Computed values

Crystal & Theory & Remark & Result \\
\hline
single Cu adatom on the Cu(100) surface & transition-state theory on PBEsol with r2SCAN+rVV10's prefactor & the same calculation in r2SCAN+rVV10 missed its lab check on barriers & k$_{hop}$ per path along the easiest direction (T = 25 °C) 84 s⁻¹; k$_{hop}$ per path along the easiest direction (T = 100 °C) 12000 s⁻¹; k$_{hop}$ per path along the easiest direction (T = 250 °C) 3.2e+06 s⁻¹; k$_{hop}$ per path along the easiest direction (T = 400 °C) 7.1e+07 s⁻¹ \\
gold adatom on cobalt (0001) & transition-state theory on r2SCAN+rVV10 with RPBE's prefactor & this method missed its lab check on barriers & k$_{hop}$ per path along the easiest direction (T = 25 °C) 2.5e+10 s⁻¹ \\